First-principles data

Task: estimate the r2SCAN+rVV10 result for an isolated slab with 8 metal-atom layers built from bulk ferroelectric Pca21 Hf0.5Zr0.5O2 in the (101) orientation (polarization along c, Hf and Zr on alternating planes, (1×2) surface cell of 74 Å² with 1 extra F⁻ on the positive side and 1 F on O sites on the negative side) (remark: not checked against measurements).
Answer: change from the bulk in the spacing between cation layers 7 and 8 (counted from the polarization's positive face) -10.4 %

Q: What does r2SCAN+rVV10 give for an isolated slab with 8 metal-atom layers built from bulk ferroelectric Pca21 ZrO2 in the (101) orientation (spontaneous polarization along c, positive termination takes up 2 OH⁻ and negative termination 2 H⁺, both per 37 Å²) (remark: not checked against measurements; it may have no barrier to the lower form; only metastable)?
A: The change from the bulk in the spacing between cation layers 7 and 8 (counted from the polarization's positive face) is -6.7 %.

Q: What does r2SCAN+rVV10 give for a freestanding (110)-oriented film of rocksalt MgO (Fm-3m, 10 cation layers thick) (2×2 surface supercell (50 Å²), each surface carrying 2 substitutional NH on O sites) (remark: not checked against measurements; sensitive to the arrangement of H)?
A: The change from the bulk in the spacing between cation layers 7 and 8 (counted from the face with the higher vacuum level) is -2.4 %, the change from the bulk in the spacing between cation layers 8 and 9 (counted from the face with the higher vacuum level) is 6.2 % and the change from the bulk in the spacing between cation layers 9 and 10 (counted from the face with the higher vacuum level) is -13.0 %.

Task: estimate the r2SCAN+rVV10 result for an isolated slab with 8 metal-atom layers built from bulk ferroelectric Pca21 HfO2 in the (011) orientation (P along c, 1 F⁻ adsorbed on the P+ surface and 1 F substituting for O on the P− surface per 37 Å²) (remark: not checked against measurements).
Answer: change from the bulk in the spacing between cation layers 7 and 8 (counted from the polarization's positive face) -9.7 %

Q: What does r2SCAN+rVV10 give for a free-standing (001)-cut membrane of rutile-structured SnO2 (P42/mnm) comprising 16 cationic layers (bare surfaces) (remark: this method missed its lab check)?
A: The change from the bulk in the spacing between cation layers 7 and 8 (counted from the surface, mean of both faces) is -1.0 % and the change from the bulk in the spacing between cation layers 8 and 9 (counted from the surface, mean of both faces) is 1.0 %.

Q: What does r2SCAN+rVV10 give for a free-standing (010) film of 10 cation layers cut from β (C2/m) Ga2O3 (indexed on a 12.2 × 3.0 × 5.8 Å cell, with 2 × (O replaced by 2 F) on each face per 69 Å² cell) (remark: not checked against measurements)?
A: The change from the bulk in the spacing between cation layers 7 and 8 (counted from the face with the higher vacuum level) is -1.4 %, the change from the bulk in the spacing between cation layers 8 and 9 (counted from the face with the higher vacuum level) is 4.5 % and the change from the bulk in the spacing between cation layers 9 and 10 (counted from the face with the higher vacuum level) is -8.7 %.